Simulation summary

* gaseous CHICO, 10 Pa in a N2 background of 100 Pa: unimolecular rate theory on PBE0-D3(BJ) (remark: the same calculation in ωB97M-V missed its lab check on main-group rates; faster routes may be missing) upper bound on the total one-step unimolecular decomposition rate constant, as log10(k/s⁻¹), at 100 °C -18.2, upper bound on the total one-step unimolecular decomposition rate constant, as log10(k/s⁻¹), at 200 °C -11.8, upper bound on the total one-step unimolecular decomposition rate constant, as log10(k/s⁻¹), at 300 °C -7.7, upper bound on the total one-step unimolecular decomposition rate constant, as log10(k/s⁻¹), at 400 °C -4.8, temperature giving an upper bound of 0.01 s⁻¹ on the total first-order rate constant for one-step unimolecular decomposition 545 °C
* gaseous CH3CH2NHCH3, 10 Pa in a N2 background of 100 Pa: unimolecular rate theory on PBE0-D3(BJ) (remark: the same calculation in ωB97M-V missed its lab check on main-group rates) upper bound on the total one-step unimolecular decomposition rate constant, as log10(k/s⁻¹), at 100 °C -24.8, upper bound on the total one-step unimolecular decomposition rate constant, as log10(k/s⁻¹), at 200 °C -16.7, upper bound on the total one-step unimolecular decomposition rate constant, as log10(k/s⁻¹), at 300 °C -10.9, upper bound on the total one-step unimolecular decomposition rate constant, as log10(k/s⁻¹), at 400 °C -6.4, temperature giving an upper bound of 0.01 s⁻¹ on the total first-order rate constant for one-step unimolecular decomposition 540 °C